First-principles data

- SiH2I* on Si-terminated NbSi2(10-12) precovered by N(CH3)2* at 3.9 nm⁻², 1.53 nm² cell: rev-vdW-DF2 (remark: the layer rearranges into a higher form than its reference, and a lower one may exist) net Bader charge on the adsorbate -0.81 e, work function change on adsorption 0.19 eV, highest harmonic wavenumber of the adsorbate 1555 cm-1
- Ni(iPr-dad)2 adsorbed on Al/Ni-terminated NiAl(110) precovered with 8.5 H per nm², 1.64 nm² cell, iPr-dad: 1,4-diisopropyl-1,4-diazabutadiene: rev-vdW-DF2 net Bader charge on the adsorbate 0.05 e, work function change on adsorption -0.70 eV, highest harmonic wavenumber of the adsorbate 3077 cm-1
- Hf precursor TDMAH adsorbed on a bare (10-10)-oriented Ru substrate, coverage 1.09 per nm², intact: r2SCAN+rVV10 net Bader charge on the adsorbate 0.06 e, work function change on adsorption -1.58 eV
- Ni(iPr-dad)2 adsorbed on Ni/Si-terminated NiSi(111) precovered with 3.9 CH3 per nm², 1.54 nm² cell, iPr-dad: 1,4-diisopropyl-1,4-diazabutadiene: rev-vdW-DF2 net Bader charge on the adsorbate 0.14 e, work function change on adsorption -0.63 eV, highest harmonic wavenumber of the adsorbate 3077 cm-1
- Al(Me-amd)I adsorbed on Al/Cu-terminated θ-CuAl2(101), Me-amd: N,N'-dimethylacetamidinate: rev-vdW-DF2 net Bader charge on the adsorbate 0.30 e, work function change on adsorption (one adsorbate per 1.41 nm²) -0.73 eV, highest harmonic wavenumber of the adsorbate 3047 cm-1
- Ru(Me-amd)2(CO)2 adsorbed on Al-terminated RuAl(100) precovered with 13.6 H per nm², 1.61 nm² cell, Me-amd: N,N'-dimethylacetamidinate: rev-vdW-DF2 net Bader charge on the adsorbate -2.00 e, work function change on adsorption -1.23 eV, highest harmonic wavenumber of the adsorbate 3066 cm-1
- SiFI2 adsorbate on a Mo/Si-terminated (110) slab of tetragonal MoSi2: rev-vdW-DF2 net Bader charge on the adsorbate -0.47 e, work function change on adsorption (one adsorbate per 1.25 nm²) 0.40 eV, highest harmonic wavenumber of the adsorbate 807 cm-1
- NH2 on bare tetragonal rutile GeO2(110), coverage 0.93 per nm², intact: r2SCAN+rVV10 net Bader charge on the adsorbate 0.12 e, vacuum level shift on adsorption -0.92 eV, magnitude of the adsorbate's Hirshfeld spin moment 0.90 μB
- Ir(acac)(CO)2 adsorbed on Ir(111) precovered with 5.0 C2H5 per nm², 1.61 nm² cell, acac: acetylacetonate: rev-vdW-DF2 net Bader charge on the adsorbate -0.35 e, work function change on adsorption -0.54 eV, highest harmonic wavenumber of the adsorbate 3113 cm-1
- SiH3 adsorbed on Si-terminated PtSi(011) (axes b < a < c) precovered with 5.1 F per nm², 1.58 nm² cell: rev-vdW-DF2 net Bader charge on the adsorbate 0.39 e, work function change on adsorption -0.11 eV, highest harmonic wavenumber of the adsorbate 2193 cm-1
- CH3 adsorbed on Si-terminated CoSi2(111) precovered with 3.4 acac per nm², 1.49 nm² cell, acac: acetylacetonate: rev-vdW-DF2 (remark: the surface itself rearranges; the layer rearranges into a higher form than its reference, and a lower one may exist; the layer has a lower arrangement that the search missed) net Bader charge on the adsorbate -0.66 e, work function change on adsorption -0.33 eV, highest harmonic wavenumber of the adsorbate 3050 cm-1
- H2O2 adsorbed on Rh(111) already carrying 9.9 CO adsorbates per square nanometre, 1.01 nm² cell: rev-vdW-DF2 net Bader charge on the adsorbate 0.11 e, work function change on adsorption -0.42 eV, highest harmonic wavenumber of the adsorbate 3381 cm-1
- EtOH adsorbed on TiN(111), with a full layer of F in the places of the next N, coverage 1.08 per nm², intact: r2SCAN+rVV10 (remark: an idealized termination) net Bader charge on the adsorbate 0.02 e, work function change on adsorption -0.16 eV
- HCHO adsorbed on Mo(110) precovered with 1.1 PhMe per nm², 1.75 nm² cell: rev-vdW-DF2 net Bader charge on the adsorbate -1.02 e, work function change on adsorption -0.08 eV, highest harmonic wavenumber of the adsorbate 2938 cm-1
- BF3 adsorbed on low-cristobalite SiO2(101) with a surface F density of 4.9 nm⁻², coverage 0.61 per nm², intact: r2SCAN+rVV10 net Bader charge on the adsorbate -0.01 e, vacuum level shift on adsorption 0.01 eV
- HF adsorbed on Si-terminated TaSi2(10-12) precovered with 19.6 F per nm², 1.53 nm² cell: rev-vdW-DF2 (remark: the surface itself rearranges; the layer rearranges into a lower form than its reference; the layer has a lower arrangement that the search missed; may include a further rebuilding of the surface) net Bader charge on the adsorbate 0.00 e, work function change on adsorption -0.16 eV, highest harmonic wavenumber of the adsorbate 3118 cm-1
- single H atom on IrAl(110) (Al/Ir termination) with 15.6 preadsorbed Al per nm², 1.02 nm² cell: rev-vdW-DF2 net Bader charge on the adsorbate -0.85 e, work function change on adsorption -0.05 eV, highest harmonic wavenumber of the adsorbate 1440 cm-1
- WBr5 adsorbed on the silicon-terminated (112) face of tetragonal WSi2 already covered with 7.2 hydrogen atoms per square nanometer, 1.24 nm² cell: rev-vdW-DF2 (remark: the layer rearranges into a higher form than its reference, and a lower one may exist) net Bader charge on the adsorbate -0.89 e, work function change on adsorption 0.78 eV, highest harmonic wavenumber of the adsorbate 222 cm-1
- AlH(CH3)2 adsorbed on the I-precovered (5.2 nm⁻²), Al/Sc-terminated Al3Sc(111) surface, 1.16 nm² cell: rev-vdW-DF2 (remark: an adsorbed state may be short-lived) net Bader charge on the adsorbate -0.07 e, work function change on adsorption -0.06 eV, highest harmonic wavenumber of the adsorbate 3032 cm-1
- NH2 on the fully Ge–Cl terminated Ge(111) surface, coverage 0.80 per nm², intact: r2SCAN+rVV10 (remark: distant slab atoms move, so it may depend on the cell's size) net Bader charge on the adsorbate -0.42 e, vacuum level shift on adsorption -0.28 eV, magnitude of the adsorbate's Hirshfeld spin moment 0.14 μB
- acetic acid adsorbed on bare amorphous Al2O3, coverage 0.90 per nm², intact: r2SCAN+rVV10 (remark: one small patch, and a learned potential made the glass; at best metastable, as a reacted form is lower in r2SCAN+rVV10) net Bader charge on the adsorbate -0.06 e, vacuum level shift on adsorption -0.84 eV
- CH3CH(CH2)OH on the (111) surface of platinum: rev-vdW-DF2 net Bader charge on the adsorbate 0.08 e, work function change on adsorption (one adsorbate per 1.29 nm²) -0.88 eV, highest harmonic wavenumber of the adsorbate 3533 cm-1
- SiH3SiH2* on Si-terminated NiSi2(111) precovered by PF3* at 1.7 nm⁻², 1.15 nm² cell: rev-vdW-DF2 (remark: an adsorbed state may be short-lived) net Bader charge on the adsorbate 0.04 e, work function change on adsorption 0.07 eV, highest harmonic wavenumber of the adsorbate 2141 cm-1
- TEGa/Cu(100), bare surface, coverage 0.99 per nm², intact: r2SCAN+rVV10 (remark: partly dissociated, with a bond stretched by over 18%) net Bader charge on the adsorbate -0.22 e, work function change on adsorption -0.59 eV